DFT results

We ran DFT-PBEsol on trigonal Ba1 La1 (P-3m1, No. 164) and found that its density is 5.246 g/cm³, its mean distance to the nearest neighbour is 3.765 Å, its lattice constant a is 3.962 Å, its lattice constant c is 12.87 Å and its mean distance from the La site to its 12 nearest neighbours is 3.863 Å.

When rhombohedral Bi1 Ga4 P3 (R3m, No. 160) is calculated with DFT-r2SCAN, the density is 5.275 g/cm³, the mean distance to the nearest neighbour is 2.399 Å, the lattice constant a is 3.998 Å, the lattice constant c is 39.63 Å and the mean distance from the Bi site to its 4 nearest neighbours is 2.636 Å.

When InAu2Bi (P1) is calculated with DFT-r2SCAN, the density is 12.97 g/cm³ and the mean distance to the nearest neighbour is 2.867 Å.

We ran DFT-r2SCAN on hexagonal Ba1 I1 N1 Sr1 (P63mc, No. 186) and found that its density is 5.162 g/cm³, its mean distance to the nearest neighbour is 2.910 Å, its lattice constant a is 4.101 Å, its lattice constant c is 16.16 Å and its mean distance from the Ba site to its 3 nearest neighbours is 2.768 Å.